First-principles data

InSn (P4/mmm), +2% uniaxial strain along [100]
functional: r2SCAN
calculated E<sub>g</sub>: 0.00 eV
measured: unstrained InSn (phase not stated): band gap = 0 eV (a metal, no gap)

Mg4ZnS5 (R3m)
functional: HSE06
calculated E<sub>g</sub>: 3.88 eV

Sn<sub>2</sub>SiGeO<sub>8</sub> (I-4m2)
functional: HISS
calculated E<sub>g</sub>: 5.17 eV

Sn<sub>3</sub>HfS<sub>3</sub>Se<sub>5</sub> (P3m1), [11-20] axis strained uniaxially by +0.5%
functional: HSE06+D3(BJ)
calculated E<sub>g</sub>: 1.06 eV